Calculated properties

[DFT (PBEsol)] Tl2SeI4 in I4/mmm, #139, neutral vacancy on the I sublattice (V_I), 28-atom cell, from the pure elements: ΔEf = 1.6 eV